First-principles data

[DFT-r2SCAN] Al [Fm-3m], at 6 GPa: density of states within about 0.2 eV of the Fermi level = 0.325 states/eV per atom, mean Fermi velocity = 15.60 10⁵ m/s, melting point = 1471 K [measured: Al (Fm-3m) at ambient pressure: melting point = 933.52 K]
[DFT-PBEsol] inverse Heusler Fe2NiSi: density of states within about 0.2 eV of the Fermi level = 0.991 states/eV per atom, mean Fermi velocity = 2.773 10⁵ m/s, spin polarisation near the Fermi level = -50.23 %, largest spin moment on one atom = 2.472 μB
[DFT (LDA)] trigonal PtSTe [P3m1, trigonal], at a pressure of 0.5 GPa: density of states within about 0.2 eV of the Fermi level = 0.275 states/eV per atom, mean Fermi velocity = 4.676 10⁵ m/s
[DFT-PBEsol] Sr2VMnO6 [P4/mmm]: density of states within about 0.2 eV of the Fermi level = 0.214 states/eV per atom, spin polarisation near the Fermi level = -25.15 %, largest spin moment on one atom = 2.745 μB
[DFT-PBE] monoclinic Mo-Re-Zn-Al compound Mo2Re2ZnAl [Cm, monoclinic], (100) in-plane biaxial strain of +3.6%, no out-of-plane cell relaxation: density of states within about 0.2 eV of the Fermi level = 0.583 states/eV per atom, energy relative to the unstrained cell = 54.83 meV/atom, mean in-plane stress, positive in tension = 14.84 GPa
[DFT-PBE] LaMnSi2 [Cmcm], -1% biaxial strain in the (010) plane: density of states within about 0.2 eV of the Fermi level = 0.329 states/eV per atom, spin polarisation near the Fermi level = -13.31 %, largest spin moment on one atom = 2.152 μB [measured: unstrained LaMnSi2 (TbFeSi2 type, Cmcm): ordered moment = 2.07 μB (for Mn, neutron diffraction)]
[r²SCAN+D3(BJ)] hexagonal TaSnS4 (tantalum tin sulfide) [P-6m2, hexagonal]: density of states within about 0.2 eV of the Fermi level = 0.470 states/eV per atom
[DFT (LDA)] PbSn [R-3m]: density of states within about 0.2 eV of the Fermi level = 0.499 states/eV per atom, mean Fermi velocity = 13.74 10⁵ m/s, energy relative to the P2/c structure = -21.36 meV/atom